Simulation summary

aqueous conversion of [Co(C4H5O6)(H2O)4]⁺ (octahedral, quartet, ligand bound by 1 alcohol OH and 1 carboxyl O, protonated at alcohol O, carboxyl O and coordinated alcohol O) to [Co(C4H5O6)(H2O)3]⁺ (octahedral, quartet, ligand bound by 2 alcohol OH and 1 carboxyl O, protonated at carboxyl O and coordinated alcohol O ×2), balanced by liquid water; ligand, in any protonation state: L-tartrate by LC-ωPBE-D3(BJ)/SMD//B3LYP-D4 with no outer waters (remark: not checked against measurements) => standard Gibbs energy change at 25 °C 4.4 kJ/mol
gas-phase dissociative ionization e⁻ + LaCl2(SMe) → LaCl(SMe)⁺ + Cl + 2 e⁻ by PBE0-D3(BJ)//ωB97X-D3(BJ) (remark: not checked against measurements) => thermochemical threshold energy at 0 K 10.79 eV
amorphous InGaZnO4 of low density (4.75 g/cm³), O atom (bonded to 2 Ga and 1 Zn at 1.86 to 1.98 Å), defect-free, quenched sample 5 by LAK on r²SCAN geometries (remark: such values missed their lab check; a learned potential made the glass) => quadrupole coupling C_Q of ¹⁷O 4.01 MHz
C–Si bond cleavage in chemisorbed SiC, leaving C and Si adatoms on Rh(211) by r²SCAN+rVV10//rev-vdW-DF2 (remark: not checked against measurements; the slab's lower magnetic state isn't used) => reaction energy (each species adsorbed separately) -1.10 eV
Ta2N in P-31m, point defect Ni_i by RPBE on r²SCAN geometries (remark: not checked against measurements) => solution energy (against bulk Ni) 3.27 eV
amorphous TiO2 with 4.1 OH/nm², reaction O-H* + MoO2(acac)2 → O-MoO2(acac)* + Hacac (MoO2(acac)2 = bis(acetylacetonato)dioxomolybdenum), 1.46 nm² cell, gas at 10 Pa by transition-state theory on optB88-vdW//r²SCAN+rVV10 (remark: not checked against measurements; a lower, reacted state exists; one patch of a glass that a learned potential made; with estimated vibrations) => Arrhenius activation energy of desorption of the gaseous product (250 °C) 1.00 eV, log10 of the rate constant of desorption of the gaseous product in s⁻¹ (250 °C) 8.3
RuCl2 + H → RuCl + HCl reaction with all species adsorbed on Ru(0001) by harmonic transition-state theory on RPBE//rev-vdW-DF2 (remark: only an estimate, as no saddle converged) => log10 of the forward rate constant in s⁻¹ (200 °C, per site at unit coverages) 0.9, log10 of the forward rate constant in s⁻¹ (300 °C, per site at unit coverages) 3.5, log10 of the forward rate constant in s⁻¹ (400 °C, per site at unit coverages) 5.3, log10 of the backward rate constant in s⁻¹ (300 °C, per site at unit coverages) 13.1
the gas-phase silylation Si(CH3)3(N(CH3)2) + SiH4 → CH3N(CH3)Si(CH3)2SiH3 + CH4 by ωB97M-V//ωB97X-D3(BJ) (remark: not checked against measurements) => activation enthalpy at 298 K (from separated reactants, singlet path) 304.9 kJ/mol
4H-SiC, point defect B_Si, 4H polytype, hexagonal (h) Si site, charge -1, no free-carrier scattering, 1e20 defects/cm³, averaged over directions by HSE06 (partly with r²SCAN force constants) + T-matrix and Boltzmann transport (remark: the same calculation in r2SCAN missed its lab check on dopants that give free carriers; the defect's scattering is probably a little low) => lattice thermal conductivity at 300 K (with only the defect's force-constant change) 420 W/(m K)
amorphous SiO2 with 4.1 OH/nm², reaction C2H5O* + H2O → EtOH + OH* at a full inhibitor layer of ethanol (bound by EtOH + OH* → C2H5O* + H2O; 3.4 per nm²), 1.45 nm² cell by ωB97M-V//r²SCAN+rVV10 (remark: r2SCAN+rVV10 missed its lab check on layers' densities and losses; one patch of a glass that a learned potential made; the slab has a lower form) => reaction energy (from the separated reactants to the adsorbed products) -0.43 eV, reaction energy (from the separated reactants to the separated products) 0.18 eV, desorption energy of the gaseous product 0.61 eV
hydroxylated (-111) surface of monoclinic ZrO2, with 4.5 bridging OH groups per nm², tricarbonyl(trimethylenemethane)ruthenium adsorbed on a full inhibitor layer of acetic acid (bound by AcOH + OH* → C2H3O2* + H2O; 4.5 per nm²), less one molecule per cell,, 1.33 nm² cell by optB88-vdW//r²SCAN+rVV10 (remark: not checked against measurements) => molecular adsorption energy (negative if bound) -1.04 eV
the reaction Co(tmeda)Cl2* + Si* → Co(tmeda)Cl* + SiCl* on Co/Si-terminated CoSi(100), tmeda: tetramethylethylenediamine by r²SCAN+rVV10//rev-vdW-DF2 (remark: the same calculation in rev-vdW-DF2 missed its lab check; the energy of spin polarization is rev-vdW-DF2's; the slab's lower magnetic state isn't used) => activation barrier from the separately adsorbed reactants 0.43 eV
C in Fd-3m, interstitial H, in the lowest form on its migration path by r²SCAN (remark: this method missed its lab check) => relaxation volume (charge -1, Fermi level at the valence band top) 5.5 Å³, relaxation volume (charge -1, Fermi level at the conduction band bottom) 4.6 Å³
amorphous silicon oxycarbide with 9% C and no H (modelled as Si42C10O64), reaction Si-C + HF → Si-F + H-C of one molecule with one Si-C bond, lowest found in a search over such bonds by PBE0-D3(BJ) on r²SCAN+rVV10 geometries (remark: the same calculation in r2SCAN+rVV10 missed its lab check on reaction energies; the glass is a bond-switching model) => reaction energy (from the free gas and the empty glass, negative if favourable) -2.43 eV
β-Si3N4(0001) with 6.0 Cl and 6.0 NH per nm², reaction Cl* + BuSH → SBu* + HCl (BuSH = butanethiol), 1.50 nm² cell, gas at 10 Pa by transition-state theory on rev-vdW-DF2//r²SCAN+rVV10 (remark: not checked against measurements) => Arrhenius activation energy of desorption of the gaseous product (250 °C) 0.13 eV, log10 of the rate constant of desorption of the gaseous product in s⁻¹ (250 °C) 12.9
gas-phase reaction Si3H8 → SiH3SiSiH3 + H2 by transition-state theory on r²SCAN-D4//PBE0-D3(BJ) with Lindemann falloff (remark: the same calculation in ωB97M-V missed its lab check on main-group rates; the saddle lies below the separated products) => log10 of the rate constant in s⁻¹ (300 °C, in 100 Pa of N2) -4.4